Simulation summary

Compound  Symmetry  System  Method  Result  experiment
monoclinic Y2ZrO5 (yttrium zirconium oxide)  P21/m  -  DFT-r2SCAN  formation energy ΔE_cp relative to the most competing phases 27 meV atom⁻¹  -
tetragonal Fe3NiN (iron nickel nitride)  P4/mmm  -  DFT-PBE  magnetic moment 1.61 Bohr magnetons per atom  Fe3NiN (fcc): saturation moment per atom = 1.43 μB
orthorhombic UCoSi (uranium cobalt silicide)  Pnma  nonmagnetic calculation  DFT-r2SCAN  average volume per atom 15.0 Å³/atom  -
tetragonal Cr5B3 (chromium boride)  I4/mcm  -  DFT-PBE  bulk modulus B_0 292 GPa  -
rhombohedral Lu2SeF4  R-3m  -  DFT-r2SCAN  ΔH_f -3.78 eV/atom  -
Ag3AsO4  P-43n  -  DFT-r2SCAN  ΔH_f -0.75 eV/atom  formation enthalpy = -634 kJ/mol (cubic, 298 K)
calcium carbide-II  C2/c  -  DFT-HSE06  ΔH_f -0.02 eV/atom  CaC2 (α): formation enthalpy = -59.02 kJ/mol (298 K)
trigonal bismuth oxyselenide  P-3m1  -  HSE06+D3  magnetic moment 0.00 Bohr magnetons per atom  -
tetragonal Ag2BeSiO4  I-4  -  DFT-PBEsol  magnetic moment 0.00 Bohr magnetons per atom  -
orthorhombic SiAsO3F  Pnma  -  r2SCAN+rVV10  calculated density 3.39 g cm⁻³; formation energy ΔE_cp relative to the most competing phases 24 meV atom⁻¹; atomisation energy per atom 5.26 eV/atom  -
Li3LuO3  Pm-3m  -  DFT-HSE06  computed smallest direct band-gap energy E_g,dir 3.49 eV  -
Ba4Zn2Fe2O9  C2  transition: Néel  r2SCAN fit to orders, Monte Carlo  Néel temperature T_N from a fit to the energies of magnetic orderings 235 K  -